Computed values

crystal, symmetry, method, result
Ga3Ru(NO2)4(NO3)16, No. 5, r2SCAN+rVV10, density 2.55 g/cm³; energy above competing phases 15 meV/atom; cohesive energy 3.81 eV/atom
Ti8C3N, No. 186, r²SCAN, density 4.62 g/cm³; energy above competing phases 39 meV/atom; cohesive energy 6.32 eV/atom; states at Fermi level 0.58 per eV per atom